| formula | space group | system | method | density of states within about 0.4 eV of the Fermi level [states/eV per atom] |
|---|---|---|---|---|
| Ti₅V₃C₂N₂ | Cm, No. 8 | silicon at the carbon position (next to 3 Ti and 3 V), 1 in 4 | r2SCAN+D3(BJ) | 0.643 |
| zirconium monofluoride | P4₂/mmc, No. 131 | - | PBEsol | 0.754 |